First-principles data

* Mg2Lu3In (Cmmm, orthorhombic): DFT-PBEsol mass density 7.803 g/cm3, mean nearest-neighbour distance 3.144 Å, a 5.130 Å, unit-cell edge length b 15.49 Å, lattice parameter c 3.687 Å, mean first-shell distance ⟨R⟩ for the Lu site 3.263 Å
* CeIrAl4Ge2 (P4/mmm, tetragonal): DFT-PBEsol mass density 6.698 g/cm3, mean nearest-neighbour distance 2.561 Å, a 4.258 Å, lattice parameter c 8.006 Å, mean first-shell distance ⟨R⟩ for the Ge site 2.354 Å
* Na3CrO4 (I-42m, tetragonal): DFT-PBEsol mass density 2.811 g/cm3, mean nearest-neighbour distance 1.964 Å, a 5.797 Å, lattice parameter c 6.503 Å, average distance from the Na site to its 4 nearest neighbors 2.396 Å
* Cu2GeP2 (I-42d, tetragonal): DFT-r2SCAN mass density 5.316 g/cm3, mean nearest-neighbour distance 2.290 Å, a 6.436 Å, lattice parameter c 7.894 Å, average distance from the Ge site to its 4 nearest neighbors 2.319 Å
* Nb5Mn (Cmmm): DFT-r2SCAN mass density 8.594 g/cm3, mean nearest-neighbour distance 2.693 Å, a 4.651 Å, unit-cell edge length b 13.44 Å, lattice parameter c 3.210 Å, average distance from the Mn site to its 8 nearest neighbors 2.733 Å
* Ir2Co8NiRh (C2, monoclinic): DFT-PBEsol mass density 12.36 g/cm3, mean nearest-neighbour distance 2.480 Å, a 8.360 Å, unit-cell edge length b 7.577 Å, lattice parameter c 4.383 Å, conventional-cell β 100.1 degrees
* Tl2AuI3Br2 (P-1, triclinic): DFT-r2SCAN mass density 6.307 g/cm3, mean nearest-neighbour distance 2.855 Å, a 6.887 Å, unit-cell edge length b 7.138 Å, lattice parameter c 7.580 Å, average distance from the Tl site to its 8 nearest neighbors 3.611 Å
* MgYRh2Si2 (P-3m1, trigonal): DFT-r2SCAN mass density 6.190 g/cm3, mean nearest-neighbour distance 2.576 Å, a 4.179 Å, lattice parameter c 6.654 Å, average distance from the Si site to its 4 nearest neighbors 2.468 Å
* ZnIn4As4S (R3m, rhombohedral): DFT-HSE06 mass density 5.279 g/cm3, mean nearest-neighbour distance 2.554 Å, a 4.252 Å, lattice parameter c 51.62 Å, average distance from the In site to its 4 nearest neighbors 2.614 Å
* YGe3 (Cmcm, orthorhombic): DFT-r2SCAN mass density 6.160 g/cm3, mean nearest-neighbour distance 2.606 Å, a 4.022 Å, unit-cell edge length b 21.11 Å, lattice parameter c 3.897 Å, average distance from the Y site to its 10 nearest neighbors 3.043 Å
* FeCo4Zn (C2/m, monoclinic): DFT-PBEsol mass density 9.082 g/cm3, mean nearest-neighbour distance 2.418 Å, a 10.53 Å, unit-cell edge length b 2.514 Å, lattice parameter c 5.083 Å, conventional-cell β 104.1 degrees
* CaAgAs (I41md, tetragonal): DFT-r2SCAN mass density 5.267 g/cm3, mean nearest-neighbour distance 2.761 Å, a 4.244 Å, lattice parameter c 15.61 Å, shortest Ag–X distance (X any atom) 2.527 Å